Simulation summary

LiHfPtAl (F-43m); DFT-r2SCAN; ΔEf -0.95 eV per atom
TiAlSi2 (I4/mmm); DFT-PBE; ΔEf -0.26 eV per atom
La3PbB (Pm-3m); DFT-r2SCAN; ΔEf -0.43 eV per atom
Tl2PbCdTe4 (I-42m); r2SCAN+rVV10; ΔEf -0.32 eV per atom
KIr4As2 (Cmmm); DFT-r2SCAN; ΔEf -0.29 eV per atom
Cd3SeI4 (P1); DFT-HSE06; ΔEf -0.71 eV per atom
MgTe2O5 (Pbcn); HSEsol; ΔEf -1.54 eV per atom
Zr2Nb4Al4C9 (R-3m); DFT-r2SCAN; ΔEf -0.54 eV per atom
vanadium antimonate (VSbO4) (Cmmm); r2SCAN+U; ΔEf -2.07 eV per atom
RbCu2O2F (I4_1md); DFT-r2SCAN; ΔEf -1.29 eV per atom
Sr11Bi3N3Te2 (P4/mmm); r2SCAN+rVV10; ΔEf -1.24 eV per atom
RbLu2F7 (Imma); r2SCAN+rVV10; ΔEf -4.01 eV per atom
Ta2Re (I4/mmm); DFT-PBE; ΔEf -0.34 eV per atom
Pt5InAs (P4/mmm); DFT-PBE; ΔEf -0.22 eV per atom
K2NbHO3 (I4mm); DFT-r2SCAN; ΔEf -2.09 eV per atom
YRe3B2 (P6/mmm); DFT-r2SCAN; ΔEf -0.21 eV per atom